Calculated properties

* BaMgSb2 (P4/nmm), 121Sb Mössbauer spectrum: r2SCAN+rVV10 site-averaged isomer shift δ_IS (rel. to InSb) -0.12 mm/s